When the conversion of the adsorbed acetylacetonate complex Al(acac)I to Al(acac)* and I* on IrAl(110) terminated by a mixed aluminum–iridium layer (acac: acetylacetonate) is calculated with harmonic transition-state theory on rev-vdW-DF2 (remark: this method missed its lab check on barriers; DFT didn't follow the whole path), the log10 k<sub>f</sub>(200 °C) in s⁻¹ is 12.2, the log10 k<sub>f</sub>(300 °C) in s⁻¹ is 12.6, the log10 k<sub>f</sub>(400 °C) in s⁻¹ is 12.9 and the lg(k<sub>rev</sub>/s⁻¹) at 300 °C, site-normalised, unit coverages is 8.1.
We ran DD-PBE0 on the fluorine-on-oxygen substitutional defect in InGaZnO<sub>4</sub> (amorphous, 3 K/ps cooling) (E<sub>F</sub> at the conduction band edge, referenced to half the total energies of F<sub>2</sub> and O<sub>2</sub>) (remark: a learned potential made the glass; not checked against measurements; some sites trap no further electrons; some of its traps are shallow in r2SCAN, and may ionise in a larger cell) and found that its standard deviation of the site-dependent formation energy for the charge state q = -1 is 0.58 eV.